{"compound": "Mg-doped (10^16 cm⁻³) cubic GaN alloyed with 30% cubic AlN and grown at 960 °C with an anion share of 1", "method": "VASP (PBEsol with hybrid band edges)", "acceptor level EA [eV]": 0.222}